First-principles data

With HSE06, we obtain for the (110) surface of Y8Zn2In (C2/m) (9.6 Å film) a density of states within about 0.2 eV of the Fermi level of 0.897 states/eV per atom.
With r²SCAN, we obtain for the (101) surface of Ir5InGa4 (P4/mmm) (11.8 Å film) (remark: doubtful) a density of states within about 0.2 eV of the Fermi level of 0.375 states/eV per atom.
Calculations on TaNi₄P₂(001) surface (P4₂/mnm) (7.0-Å-thick slab) with GAM (remark: doubtful: it includes the strain energy of another functional's geometry) yield a surface energy of 2.09 J/m2.
Calculations on ZrCuAl(101̄0) surface (P6̄2m) (11.3-Å-thick slab) with HSEsol yield a calculated band gap of 0.00 eV.
With HSE06, we obtain for a two-dimensional crystal of Pb₂ZnO₂Cl₂ (C2/m) (thickness of 2 layers) an ionization energy of 6.29 eV.
With BEEF-vdW, we obtain for the (110) surface of Ba2SrMg (P4mm) (9.0 Å film) (remark: doubtful: it includes the strain energy of another functional's geometry) a surface energy of 0.37 J/m2.
Calculations on a sheet of AgInP2Se6 (P-31c) (2 layers) with LDA yield an electron affinity of 4.96 eV.
With WC, we obtain for the S_Te defect (5-fold site) in a sheet of InSbTe₂ (substitution level 1/16) (remark: doubtful) a work function of 4.04 eV.
Calculations on SrInP(100) surface (P4/nmm) (10.7-Å-thick slab) with PBEsol yield a work function of 3.61 eV.
Calculations on Ti₂TaMn (P4/mmm) with MACE-MPA-0 (machine-learned potential) yield a formation energy of -0.11 eV/atom.
With HSE06, we obtain for the Ir_Co defect (site 2 of 2) in Co₄NiSi₁₀ (I4/mmm) (doped with 25% iridium) a density of states within about 0.4 eV of the Fermi level of 0.210 states/eV per atom.
With PBEsol, we obtain for the Se_Te defect in Nb₃Te (Pm3̄n) (doped with 12.5% selenium) a density of states within about 0.4 eV of the Fermi level of 0.520 states/eV per atom.